DFT results

1. free-standing (100)-oriented anatase TiO2 film (I41/amd, 9 cation layers thick), nothing adsorbed on either face: one-shot HSE06 on r2SCAN+rVV10 orbitals and geometries (remark: this method missed its lab check; the k-mesh can miss a band edge) bulk-referenced ionization potential (average of the two surfaces) 8.14 eV
2. MoO(NH2)2⁻ + O dissociation channel of isolated MoO2(NH2)2⁻: ωB97M-V//ωB97X-D3(BJ) (remark: not checked against measurements) 0 K dissociation energy 6.72 eV
3. MeOH adsorbed on TiN(111), with a full layer of O in the places of the next N, and H on one O in three, coverage 1.08 per nm², intact: r2SCAN+rVV10 (remark: an idealized termination) shortest hydrogen bond donated by surface O-H groups, H···O distance 1.64 Å, largest-magnitude change in O-H bond length on adsorption (signed) 0.018 Å, largest-magnitude change in C-O bond length on adsorption (signed) 0.009 Å, largest-magnitude change in C-H bond length on adsorption (signed) -0.001 Å
4. Rh [Fm-3m], in biaxial tension in (100), equal strains in the plane, free along its normal: r2SCAN (remark: run without spin, though a magnetic state lies lower at the highest stress; past the first instability in r2SCAN) lowest phonon frequency at 8% biaxial strain (small-supercell wavevectors, translational modes excluded, negative if imaginary) -1.71 THz
5. SiHCH3* fragmentation step giving CH3* + SiH* on an Ru(0001) slab: r2SCAN+rVV10//rev-vdW-DF2 (remark: not checked against measurements; a bond is so stretched that an adsorbate may be little more than its pieces) reaction energy E_rxn, non-interacting separate adsorbates 0.41 eV
6. reaction between RuCl2(CO)3 and SiCl3 adsorbates giving surface-bound RuCl(CO)3 and SiCl4 on the (110) face of CsCl-type RuSi terminated by both ruthenium and silicon: optB88-vdW//rev-vdW-DF2 (remark: the same calculation in rev-vdW-DF2 missed its lab check; only an estimate, as no saddle converged; further bonds break past the saddle; the top lies below the separated reactants or products) activation energy E_a (reference: reactants adsorbed separately) 0.39 eV
7. gaseous TeH, name: tellurium monohydride: ωB97M-V//ωB97X-D3(BJ) cation relaxation energy (E_relaxed − E_neutral geometry) 0.00 eV, energy change of the anion on relaxation from the neutral geometry 0.00 eV
8. amorphous InGaZnO4 cooled from the melt at 270 K/ps, Zn atom (bonded to 4 O at 1.91 to 2.13 Å), defect-free, melt-quenched sample 8: LAK on r2SCAN geometries (remark: such values missed their lab check; a learned potential made the glass; the sign means little, as η is near 1) C_Q (e²qQ/h) of ⁶⁷Zn 26.0 MHz